Calculated properties

Task: estimate the dielectric-dependent range-separated hybrid r2SCAN result for substitutional defect (CH3)_S in an unsupported 2H-WS2 monolayer (remark: the same atoms are lower as another defect; such values missed their lab check).
Answer: (+/0) charge transition level above the VBM 1.54 eV, (+/0) charge transition level below the CBM 1.39 eV, defect level ε(+1/0) with respect to the vacuum level -4.89 eV, (0/-) charge transition level above the VBM 2.43 eV, (0/-) charge transition level below the CBM 0.49 eV and defect level ε(0/-1) with respect to the vacuum level -4.00 eV

Q: What does DD-RSH-CAM give for interstitial Al (Al_i) in 2H-MoS2 (remark: a charge may not be stable; a lower state may be missing; this method missed its lab check)?
A: The (3+/2+) charge transition level above the VBM is 0.08 eV and the (3+/2+) charge transition level below the CBM is 1.38 eV.

Task: estimate the G₀W₀@r2SCAN + r2SCAN relaxation energies result for interstitial N (N_i) in corundum-type Ga2O3 (remark: a lower state may be missing; an unsure finite-size correction; the host's gap may be too narrow; not converged with the cell's size; not checked against measurements).
Answer: (5+/3+) charge transition level above the VBM 1.12 eV

Q: What does dielectric-dependent range-separated hybrid r2SCAN give for substitutional Mn on the Hf site in freestanding 1T-HfS2 monolayer (remark: the defect holds the carrier little better than the perfect sheet does; one charge is never the lowest in HSE06 (negative U); such values missed their lab check)?
A: The (+/0) charge transition level above the VBM is -0.21 eV, the (+/0) charge transition level below the CBM is 3.26 eV and the defect level ε(+1/0) with respect to the vacuum level is -7.70 eV.

Task: estimate the HISS result for interstitial O (O_i) in wurtzite GaN (net spin 1 μB at charge +1 and 0 μB at charge 0) (remark: the same atoms are lower as another defect; this method missed its lab check).
Answer: (+/0) charge transition level above the VBM 1.58 eV and (+/0) charge transition level below the CBM 2.48 eV

Q: What does dielectric-dependent range-separated hybrid r2SCAN give for Hf on Mo's site beside a vacancy of Se in free-standing monolayer 2H-MoSe2 (remark: such values missed their lab check)?
A: The (+/0) charge transition level above the VBM is 0.18 eV, the (+/0) charge transition level below the CBM is 2.26 eV, the defect level ε(+1/0) with respect to the vacuum level is -5.81 eV, the (0/-) charge transition level above the VBM is 1.01 eV, the (0/-) charge transition level below the CBM is 1.43 eV and the defect level ε(0/-1) with respect to the vacuum level is -4.98 eV.

Task: estimate the HSE result for Zn on Si's site in 4H-SiC [P63mc] (on the 2b site with 4 C neighbours at a mean 1.89 Å) (remark: a charge may not be stable; the host's gap may be too narrow).
Answer: (+/0) charge transition level above the VBM 0.24 eV, (+/0) charge transition level below the CBM 2.90 eV, (0/-) charge transition level above the VBM 0.74 eV, (0/-) charge transition level below the CBM 2.40 eV, (-/2-) charge transition level above the VBM 1.24 eV and (-/2-) charge transition level below the CBM 1.90 eV

Q: What does HSE06 + a hydrogenic model with r2SCAN's band mass give for interstitial F in rhombohedral Sb2Te3 [R-3m] (remark: an unsure finite-size correction; a lower state may be missing; spin-orbit coupling matters here, and is left out; this method missed its lab check)?
A: The (0/-) charge transition level above the VBM is 0.00 eV and the (0/-) charge transition level below the CBM is 0.43 eV.

Task: estimate the dielectric-dependent range-separated hybrid r2SCAN result for WSi2N4 (monolayer, freestanding) with O in place of one inner N atom (remark: such values missed their lab check).
Answer: (+/-) charge transition level above the VBM 2.22 eV, (+/-) charge transition level below the CBM 1.04 eV and defect level ε(+1/-1) with respect to the vacuum level -3.57 eV

Q: What does DD-RSH-CAM give for Er at a substitutional site (Er_Si) in diamond cubic Si [Fd-3m, no. 227] (remark: not converged with the cell's size; a charge may not be stable; this method missed its lab check; 4f levels left out)?
A: The (+/0) charge transition level above the VBM is 0.35 eV, the (+/0) charge transition level below the CBM is 0.73 eV, the (0/-) charge transition level above the VBM is 0.53 eV and the (0/-) charge transition level below the CBM is 0.55 eV.
Measurements on Si (Fd-3m) find a defect level below the conduction band of 170 meV, or 0.17 eV (for Er, donor, Er-related defect, thermal activation energy of photocurrent, junction photocurrent spectroscopy).

Q: What does rev-vdW-DF2 give for Al adsorbed on a freestanding phosphorene monolayer (remark: such values missed their lab check)?
A: The (+/0) charge transition level above the VBM is 0.57 eV, the (+/0) charge transition level below the CBM is 0.21 eV, the defect level ε(+1/0) with respect to the vacuum level is -4.58 eV, the (0/-) charge transition level above the VBM is 1.09 eV, the (0/-) charge transition level below the CBM is -0.31 eV and the defect level ε(0/-1) with respect to the vacuum level is -4.07 eV.

Q: What does DD-RSH-CAM give for Zr replacing Al (Zr_Al) in zinc-blende AlAs [F-43m, no. 216] (remark: less sure for a partly filled d or f shell; this method missed its lab check)?
A: The (+/0) charge transition level above the VBM is 1.60 eV and the (+/0) charge transition level below the CBM is 0.64 eV.

Q: What does G₀W₀@r2SCAN + r2SCAN relaxation energies give for interstitial Pd (Pd_i) in hexagonal La2O3 [P-3m1, no. 164] (remark: a lower state may be missing; less sure for a partly filled d or f shell; r2SCAN misplaces the host's 4f levels; the host's gap may be too narrow; not converged with the cell's size; not checked against measurements)?
A: The (2+/+) charge transition level above the VBM is 2.06 eV and the (+/0) charge transition level above the VBM is 2.61 eV.

Q: What does HSE give for Rh replacing Zr (Rh_Zr) in baddeleyite (ZrO2) (net spin 3 μB at charge +2 and 2 μB at charge +1) (remark: the same atoms are lower as another defect; the host itself traps this carrier about as well)?
A: The (2+/+) charge transition level above the VBM is 0.44 eV and the (2+/+) charge transition level below the CBM is 4.85 eV.

Task: estimate the r²SCAN result for an extra Ca atom in amorphous SiO2 of ordinary density, built by bond switching (mean over cells' lowest sites) (remark: not checked against measurements; the glass is a bond-switching model).
Answer: (2+/0) charge transition level above the VBM 3.84 eV

Task: estimate the HSE result for Pb replacing Si (Pb_Si) in alpha-quartz SiO2 [P3221, no. 154] (in its lowest form at each charge) (remark: not checked against measurements).
Answer: (0/-) charge transition level above the VBM 4.62 eV, dε(0/-1)/dP, referenced to the VBM 97 meV/GPa and shift per unit pressure of the (0/-1) trap depth measured from the conduction band edge, EC − ET 8 meV/GPa